1. diamond cubic Si, substitutional Mo impurity (MoSi), net charge 0, total spin 1, approximate point group Td: PBEsol on HSE06 geometries net spin on all the Mo atoms 1.54 electrons, net spin on all the Si atoms 0.46 electrons
2. H-covered 4H-SiC(000-1), reaction AlCH3(g) + H* → AlH(CH3)* (insertion in a surface bond) at a surface C atom, 0.98 nm² cell: ωB97M-V//r²SCAN+rVV10 (remark: not checked against measurements) adsorption energy before reaction (negative if bound) -0.29 eV, reaction energy (from the separated reactants to the product) -1.69 eV